DFT results

We ran r2SCAN+rVV10 on the reaction O-H* + Hf(MeCp)2Me(OMe) → O-Hf(MeCp)2Me* + MeOH (Hf(MeCp)2Me(OMe) = methoxo(methyl)bis(methylcyclopentadienyl)hafnium) on amorphous SiO2 surface with an OH density of 4.1 nm⁻² (1.45 nm² surface unit cell) (remark: one patch of a glass that a learned potential made; the reference surface relaxed to a lower form; the slab has a lower form) and found that its Bader charge of the reacting H atom at the transition state is 0.64 e and its Bader charge of the reacting Hf atom at the transition state is 2.24 e. When the reaction [C4H9O3P]H* + MoO2Cl2 → [C4H9O3P]MoOCl2(OH)* at a full inhibitor layer of butylphosphonic acid (bound by BuPO3H2 + OH* → PC4H10O3* + H2O; 3.3 per nm²), less one molecule per cell, on amorphous HfO2 with 6.7 OH per nm² (1.19 nm² cell) is calculated with r2SCAN+rVV10 (remark: one patch of a glass that a learned potential made), the Bader charge of the reacting H atom at the transition state is 0.64 e and the Bader charge of the reacting Mo atom at the transition state is 2.53 e. We ran r2SCAN+rVV10 on the reaction N-H* + SiH2(NEt2)2 → N-SiH2(NEt2)* + HNEt2 (first ligand exchange) on β-Si3N4(0001) with 6.0 NH2 and 6.0 NH per nm² (1.50 nm² cell) and found that its Bader charge of the reacting H atom at the transition state is 0.47 e and its Bader charge of the reacting Si atom at the transition state is 3.00 e.